First-principles data

HSE06 hybrid DFT run on Cu6Mg3As4S12 (space group R3, No. 146) finished: calculated band gap Eg = 2.0 eV